DFT results

[DFT (r2SCAN)] Ga diffusion along the [1-210] symmetric tilt boundary with a (10-11) boundary plane in hcp Ru (remark: this method missed its lab check): energy of substitutional Ga relative to the lowest-energy Ga configuration there = 0.00 eV, relative energy of the substitutional Ga–vacancy pair on Ru sites, referenced to the most stable Ga state there = 1.86 eV